First-principles data

compound, space group, theory, result
Ag3Al2Cu2Pt, No. 69, r2SCAN meta-GGA, average nearest-neighbor distance around Ag (CN = 12) 2.756 Å
AgAu2Mg3Pd6, No. 12, r2SCAN meta-GGA, average nearest-neighbor distance around Ag (CN = 12) 2.825 Å; average nearest-neighbor distance around Au (CN = 12) 2.821 Å